Calculated properties

## aqueous-phase [Cu(SO3)(H2O)3], square pyramidal, doublet, ligand bound by 2 O; ligand, in any protonation state: sulfite
B3LYP-D4/C-PCM with no outer waters results
Cu–O(ligand) bond length: 1.973 Å
d_min(Cu–OH2): 2.031 Å
longest Cu–water bond distance: 2.308 Å

## aqueous-phase [Cu(HO2)(OH)(H2O)3], square pyramidal, doublet, ligand bound by 1 O, protonated at O; ligand, in any protonation state: peroxide
B3LYP-D4/C-PCM with no outer waters results
Cu–O(ligand) bond length: 1.957 Å
bond distance between copper and the hydroxyl oxygen: 1.906 Å
d_min(Cu–OH2): 2.050 Å
longest Cu–water bond distance: 2.433 Å